When a Zn atom (bonded to 4 O; 3.40 Å from the defect) at an O vacancy (charge +2; the missing O was bonded to 1 In, 1 Ga and 1 Zn; nearest metals In at 2.6 Å, Zn at 2.9 Å and Zn at 3.4 Å) in low-density non-crystalline InGaZnO₄ (mass density 5.24 g/cm³) is calculated with r2SCAN (remark: such values missed their lab check; a learned potential made the glass; includes a lasting rearrangement of the glass), the ⁶⁷Zn quadrupolar coupling constant C_Q is -19.1 MHz and the quadrupolar asymmetry parameter ηQ is 0.31.